[CCSD(T)//ωB97X-D3(BJ)] gaseous AuCl(PMe3), name: chloro(trimethylphosphine)gold (remark: not checked against measurements; the ion is at best metastable): anion vertical detachment energy (the anion is in loosely held pieces) = 2.63 eV
[CCSD(T)//ωB97X-D3(BJ)] gaseous VCl3(NMe2), name: trichloro(dimethylamido)vanadium (remark: not checked against measurements): anion vertical detachment energy = 3.42 eV
[CCSD(T)//ωB97X-D3(BJ)] gaseous IrCp(CO), name: carbonyl(cyclopentadienyl)iridium (remark: not checked against measurements): anion vertical detachment energy = 1.90 eV